| Compound | Symmetry | System | Method | Remark | Result |
|---|---|---|---|---|---|
| MnFeCo3Pd3 | P4mm | on the lattice of MnFeCo3Ni3 | AM05 | - | DOS within ~0.2 eV of EF 1.196 states/eV per atom; DOS spin polarization near EF 26.56 %; largest single-site spin moment (m_max) 2.711 μB |
| SnZn2Te3 | I4/mmm | - | PBE+rVV10L | - | DOS within ~0.2 eV of EF 0.307 states/eV per atom |
| TaSe2 | R-3m | on the lattice of TaS2 | vdW-DF2 | - | DOS within ~0.2 eV of EF 0.578 states/eV per atom; ⟨vF⟩ 4.648 10⁵ m/s |
| HfGe3Se6S2 | - | nanosheet | LDA | - | DOS within ~0.2 eV of EF 0.289 states/eV per atom |
| Ga3PAsSb | P3m1 | - | r2SCAN+rVV10 | - | DOS within ~0.2 eV of EF 0.014 states/eV per atom |
| HfTiRuN3 | P3m1 | - | RPBE | - | DOS within ~0.2 eV of EF 0.482 states/eV per atom |
| rock-salt LaSe | Fm-3m | - | PBE | - | DOS within ~0.2 eV of EF 0.631 states/eV per atom; ⟨vF⟩ 6.556 10⁵ m/s |
| Ti3Co3Ge2Si | P-62m | - | PBEsol | - | DOS within ~0.2 eV of EF 0.845 states/eV per atom; DOS spin polarization near EF 3.19 %; largest single-site spin moment (m_max) 0.090 μB |
| V3Mn3Sn2 | Pm | at 2.5 GPa | r²SCAN | doubtful | DOS within ~0.2 eV of EF 0.691 states/eV per atom; DOS spin polarization near EF 9.42 %; largest single-site spin moment (m_max) 2.816 μB |
| MoSnSe4 | P2/m | - | LDA | - | DOS within ~0.2 eV of EF 0.553 states/eV per atom; shear modulus (VRH average) 27.78 GPa; Hill-averaged Young's modulus 70.27 GPa |
| HfNbC2 | R-3m | - | PBEsol | - | DOS within ~0.2 eV of EF 0.315 states/eV per atom; ⟨vF⟩ 6.393 10⁵ m/s |
| PtNiGeSi | P2_1/m | +3% [010] uniaxial strain | r²SCAN | - | DOS within ~0.2 eV of EF 0.356 states/eV per atom; E_strain 4.736 meV per atom; uniaxial tensile stress (negative in compression) 3.617 GPa |
| tin monocarbide | Fm-3m | - | r2SCAN+D3(BJ) | - | DOS within ~0.2 eV of EF 0.377 states/eV per atom; ⟨vF⟩ 6.426 10⁵ m/s |
| MnRu3 | Pmmm | - | rSCAN | doubtful | DOS within ~0.2 eV of EF 0.956 states/eV per atom; ⟨vF⟩ 3.896 10⁵ m/s; DOS spin polarization near EF 10.32 %; largest single-site spin moment (m_max) 3.358 μB |
| KLaTiNbO6 | F-43m | under 2.5 GPa pressure | optB88-vdW | - | DOS within ~0.2 eV of EF 0.203 states/eV per atom |
| Sr3Ni2O5 | Immm | ε_biax = -2.4% in the (100) plane | PBE | doubtful | DOS within ~0.2 eV of EF 0.388 states/eV per atom; DOS spin polarization near EF -37.06 % |
| PbSnAsF | Amm2 | at the lattice parameters of PbSnPF | rev-vdW-DF2 | - | DOS within ~0.2 eV of EF 0.355 states/eV per atom; ⟨vF⟩ 5.498 10⁵ m/s |
| TaMoN2 | P-6m2 | - | PBE | - | DOS within ~0.2 eV of EF 0.465 states/eV per atom; ⟨vF⟩ 4.679 10⁵ m/s |
| NiPdSi | F-43m | on the lattice of PtPdSi | PBEsol | - | DOS within ~0.2 eV of EF 0.704 states/eV per atom; ⟨vF⟩ 4.658 10⁵ m/s; largest single-site spin moment (m_max) 0.000 μB |
| Bi2CuSn | C2/m | under 0.5 GPa pressure | PBEsol | - | DOS within ~0.2 eV of EF 0.534 states/eV per atom; ⟨vF⟩ 9.338 10⁵ m/s |
| CrMnB8 | P2/m | - | LAK | - | DOS within ~0.2 eV of EF 0.090 states/eV per atom; DOS spin polarization near EF 10.42 %; largest single-site spin moment (m_max) 0.864 μB |
| HfNb2TiC4 | C2/m | -0.5% biaxial strain in the (100) plane | r2SCAN+rVV10 | - | DOS within ~0.2 eV of EF 0.309 states/eV per atom |
| Ag6ZnAl | P4/mmm | - | PBE | doubtful: the k-mesh, or the interpolation on it, may be too coarse | DOS within ~0.2 eV of EF 0.310 states/eV per atom |
| CoCuInSb | Pmn2_1 | +2.4% biaxial (001) strain at constant perpendicular cell length | optB88-vdW | - | DOS within ~0.2 eV of EF 0.703 states/eV per atom |